Within rev-vdW-DF2, Ru(dmbd)(CO)2 adsorbed on Ru(10-15) (dmbd: 2,3-dimethylbutadiene) (remark: a bond is so stretched that an adsorbate may be little more than its pieces) is found to have a net charge of the adsorbed species by Bader analysis of -1.05 e, a ΔΦ (after minus before adsorption) at one adsorbate per 1.69 nm² of -0.27 eV and a largest harmonic frequency of the adsorbed species of 3076 1/cm.
HCO on ethylbenzene-modified Mo(110) (1.7 ethylbenzene molecules nm⁻²) (1.75 nm² cell, PhEt: ethylbenzene) was studied in rev-vdW-DF2 (remark: the search may have missed a lower arrangement of the layer), where its net charge of the adsorbed species by Bader analysis equals -1.24 e, its change in work function due to adsorption equals 0.01 eV and its largest harmonic frequency of the adsorbed species equals 2906 1/cm.